{"formula": "K3AuSn4", "sg": "Pmmn", "case": "(110) surface, ending in half a plane of K over K and Sn", "xc": "r2SCAN", "surface energy γ [J m⁻²]": 0.21}
{"formula": "Ru", "sg": "P63/mmc", "case": "In migration by the vacancy mechanism, hcp, on Ru's site, paired with a vacancy of Ru", "xc": "r2SCAN", "ΔE_m for 3D migration [eV]": 2.58, "highest solute-jump saddle-point energy E_sp [eV]": 0.92, "Q (diffusion) [eV]": 4.89, "E_form(vacancy) [eV]": 2.89, "E_b (solute–vacancy, positive = attractive) [eV]": 0.57}
{"formula": "stannite copper cadmium tin selenide", "case": "Mg_Cu center, Δμ at the growth limit of lowest defect ΔH_f", "xc": "r2SCAN with HSE06 band edges", "remark": "further charges may be stable", "defect formation enthalpy with the Fermi energy at midgap [eV]": 0.15}
{"formula": "lithium tantalate", "case": "migration of the copper interstitial, rhombohedral, charge state +1", "xc": "RPA+ on r2SCAN's orbitals", "remark": "this method missed its lab check", "ΔE_m for migration in the (0 0 1) plane [eV]": 0.83}